DFT results

wurtzite gallium(III) nitride [P6₃mc, hexagonal], F dopant on a N site complexed with a Mn dopant on a Ga site, charge -1, spin 5/2, about C1 symmetry, nucleus: Ga with 4 N at 1.91 to 1.96 Å, 3.19 Å from the atom with the most spin | HSE06 (remark: the isotropic part lacks core polarization) | isotropic hyperfine parameter a(⁶⁹Ga): 9.53 MHz | dipolar hyperfine coupling T(⁶⁹Ga) (A∥ = A_iso + 2T): 0.68 MHz